{"compound": "ordered Cs0.75Rb0.25F", "space_group": "Cmmm, #65", "system": "+0.75% [100] uniaxial strain", "method": "PBE", "energy relative to the unstrained cell [meV/atom]": 0.174, "uniaxial stress, positive in tension [GPa]": 0.179}
{"compound": "hcp Fe", "system": "biaxially strained by +2.25% in the (10-10) plane", "method": "SevenNet-0 (machine-learned potential)", "energy relative to the unstrained cell [meV/atom]": 4.150, "mean in-plane stress, positive in tension [GPa]": 1.875}
{"compound": "Ge2Si", "space_group": "C2/m", "system": "+1% biaxial strain in the (001) plane", "method": "PBE", "energy relative to the unstrained cell [meV/atom]": 2.097, "mean in-plane stress, positive in tension [GPa]": 1.462}
{"compound": "AuTe2I", "space_group": "Pmma", "system": "+0.5% uniaxial strain along [001]", "method": "r2SCAN", "energy relative to the unstrained cell [meV/atom]": 0.086, "uniaxial stress, positive in tension [GPa]": 0.185}